Calculated properties

Crystal, Symmetry, Theory, Result
Pt3IrS8, R-3m, r2SCAN+rVV10, average Bader volume per Pt atom 15.7 Å3; average Bader volume per Ir atom 15.3 Å3; average Bader volume per S atom 21.0 Å3
K2HfSe3, Cmcm, r2SCAN+rVV10, electron density-of-states effective mass 1.1 m0; 300 K effective density of conduction-band states NC 3e+19 per cm³; energy offset of the second conduction band from the first 0.99 eV; effective mass of a hole (m*h) 0.70 m0; hole DOS mass mdh 1.3 m0; hole effective density of states (Nv) at 300 K 3.6e+19 per cm³
NpGa₂InCl₆, R3, r2SCAN+rVV10 shifted to the HSE06 gap, zero-frequency electronic refractive index 1.98; ε∞ 3.93; index of refraction at 589 nm 2.05; optical birefringence (λ → ∞) 0.045; birefringence Δn at 589 nm 0.063; Abbe number 21
In₃PdLa₄, P4/mmm, r2SCAN meta-GGA, average Bader volume per La atom 25.2 Å3; average Bader volume per Pd atom 27.7 Å3; average Bader volume per In atom 35.1 Å3